Calculated properties

the reactant complex of the gas-phase protolysis WOCl4 + (CH3)3CNH2 → WO((CH3)3CNH)Cl3 + HCl, singlet by ωB97M-V//ωB97X-D3(BJ) (remark: not checked against measurements) → ΔH_298 with respect to the isolated reactants -102.6 kJ/mol
gas-phase silylation reaction SiH2Cl2 + Si2Cl6 → SiH2ClSiCl3 + SiCl4 by PW6B95-D3(BJ)//ωB97X-D3(BJ) (remark: not checked against measurements) → ΔrH(298 K) 7.2 kJ/mol
tetragonal SnO, Re on Sn's site by r2SCAN+rVV10 → shortest Re–O separation, defect charge 0 2.02 angstrom, off-center displacement of Re (charge state 0) 0.56 angstrom
reaction HF + Ge(OH)(GeH3)3 → H2O + GeF(GeH3)3 in aqueous solution, undissociated molecules at 1 mol/L in pure water, no explicit solvent by DLPNO-CCSD(T)/CBS//B3LYP-D4 plus ωB97M-V/SMD solvation (remark: checked against only a few measurements; the continuum hydrates HF too weakly) → reaction Gibbs energy ΔrG at 25 °C -28.2 kJ/mol
monoclinic Ga2O3, Mg_Ga, charge 0, spin 1/2, on the Ga site with 6 O at a mean 2.00 Å, about C1 symmetry, nucleus: Ga with 4 O at 1.81 to 1.92 Å, 1.92 Å from the atom with the most spin by PBEsol on HSE06 geometries → nuclear quadrupole coupling constant (NQCC) of gallium-69 25.1 MHz, integrated spin magnetization in the atom's Voronoi volume -0.003 electrons
InGaZnO4 (P2/m), interstitial N, Ga and Zn ordered in rows, charge +2, spin 1/2, about Cs symmetry, nucleus: O with 1 N at 1.36 Å and 1 Ga at 1.95 Å, 1.36 Å from the atom with the most spin by r2SCAN on HSE06 geometries → e²qQ/h for ¹⁷O -11.2 MHz, integrated spin magnetization in the atom's Voronoi volume 0.117 electrons
CoSi2 (Fm-3m, cubic), fluorite-type structure, in tension along [111], other stresses relaxed by DFT (r2SCAN) (remark: the structure may change to another form before the highest stress) → true stress in tension at 22.5% strain 32.4 GPa
Na-for-Sn substitution in a freestanding 1T-phase SnS2 monolayer by r2SCAN+rVV10 (remark: the same atoms are lower as another defect; not checked against measurements) → defect formation energy (DFE) at q = 0 vs. Na(bcc) and Sn(α) 2.18 eV
a-In-Ga-O (cation ratio In:Ga = 1:2), Ga atom (with a share of the trapped electrons; neighbours O at 1.84, 1.84 and 1.94 Å; nearest metal In at 2.70 Å; 3.44 Å from the defect) at interstitial H (charge -1; as a hydroxyl; nearest metals In at 2.6 Å, In at 2.8 Å, Ga at 2.9 Å, Ga at 3.0 Å and Ga at 3.4 Å) by LAK ΔSCF on r2SCAN geometries (remark: not checked against measurements; a learned potential made the glass; metals trap two of the electrons, and in HSE06 such forms are almost never as stable as charge +1; without the cell's charged background, about 0.2 eV higher per unit of positive charge) → gallium 2p core-level binding energy minus its mean value in the film without defects -0.51 eV
a-SiCN:H (39 at.% H, Si36N22C28H54), one Cl2 molecule, at one cell's lowest site, centred 2.22 Å from the nearest atom of the undisturbed glass, closest contact Cl to H 2.43 Å by r2SCAN on r2SCAN+rVV10 geometries (remark: not checked against measurements; the glass is a bond-switching model; for the intact gas, which may also react with the glass) → solution energy E_sol (gas-phase reference, negative = bound) 0.68 eV
elementary step SiFI2* + * → SiI2* + F* on NbSi2(10-12) with Si termination by harmonic transition-state theory on RPBE//rev-vdW-DF2 (remark: the surface itself rearranges) → log₁₀(k_−1/s⁻¹), reverse step, per site with θ = 1 for each reacting adsorbate, T = 300 °C 9.1
(0001)-oriented β-Si3N4 with 6.0 NH2 and 6.0 NH surface species per nm², band of the Si-N stretch of NH2 bonded to Hf and Si (mixed with the motion of the slab's own bonds; one mode per cell) at the reacting site after the step N-H* + Hf(NEtMe)4 → N-Hf(NEtMe)3* + HNEtMe, 1.5 nm² cell by r2SCAN+rVV10 (remark: not checked against measurements; the product may have lower forms) → out-of-plane IR intensity per cell 52 km/mol
CaZn2Ge2 (I4/mmm, tetragonal), r2SCAN structure by r2SCAN+SOC + Boltzmann transport with a constant mean free path (remark: the same calculation in r2SCAN missed its lab check) → effective carrier density derived from the magnitude of the averaged Hall coefficient at 295 K 5.65 ×10²² cm⁻³, Hall mobility at 295 K normalized to a 1 nm mean free path 0.461 cm² V⁻¹ s⁻¹
wurtzite ZnO with 25% Mg on the cation sublattice, the Mg atoms filling neighboring basal planes in turn, stress-free, Zn36Mg12O48 cell by DFT-LDA (remark: not checked against measurements) → longitudinal wave velocity along the c axis at constant electric displacement 6.79 km/s
O on B's site beside Cl on N's site in free-standing monolayer h-BN by rev-vdW-DF2 (remark: the same atoms are lower as another defect; depends on the cell's size; a lower bound, as the guest's own compounds aren't counted; not checked against measurements) → E_f (q = 0), B-rich, μ_O from O2 gas and μ_Cl from Cl2 gas 4.37 eV, E_f (q = 0), N-rich, μ_O from O2 gas and μ_Cl from Cl2 gas 4.37 eV
first transition state in the aqueous cleavage of the Si-N bond of Si(NH2)2(OH)-NHSiH3 (a cluster model of silicon nitride) by water (helped by NH4⁺), 3 further explicit waters, etchant at 1 mol/L, associative path; at this point: Si-O forms and H transfer by B3LYP-D4/C-PCM → silicon–nitrogen separation along the bond to the leaving group 1.710 angstrom, magnitude of the imaginary vibrational frequency 112 cm-1, bond-forming Si–O distance 2.460 angstrom, forming bond–leaving group bond angle 86 deg